Calculated properties

We ran r²SCAN+rVV10 on polar orthorhombic (Pca21) ZrO2 with La on 6.25% of the cation sites, Al on 6.25% of the cation sites and compensating vacancies on 3.12% of the O sites (stress-free, one quasi-random Zr28La2Al2O62 cell) (remark: the polar phase is strongly distorted) and found that its mean Born effective charge of La is 4.25 e, its mean Born effective charge of Zr is 5.29 e, its mean Born effective charge of Al is 3.22 e and its mean Born effective charge of O is -2.63 e.